formula; case; theory; remark; result
a-SiO2 with free OH at 1.4 per nm²; ligand transfer O* + SOCl2 → O-SOCl* + Cl*, which hands Cl to a top Si atom (originally bonded to 4 O), 1.45 nm² supercell; rev-vdW-DF2//r2SCAN+rVV10; "not checked against measurements; one patch of a glass that a learned potential made; the barrier may be largely the molecule's release from another site; the site is in a strained three-membered ring; the surface is metastable, as it has a lower form"; "forward activation barrier starting from the adsorbed reactant 1.51 eV; transition-state energy relative to the separated reactants 0.86 eV; energy barrier for the back reaction 1.88 eV; maximum energy climb along the reaction path, from any state to a later one 1.51 eV"
Si(100) (2×1) reconstructed surface with every dimer atom capped by one Cl; reaction Si2H6 → SiH2(SiH3)* + H* (opening one of the surface's Si-Si bonds), surface cell area 1.18 nm²; r2SCAN+rVV10; "this method missed its lab check on barriers; a higher saddle may lie on the way; a lower, reacted state exists"; ETS − EIS, with the adsorbed state as initial state (IS) 2.15 eV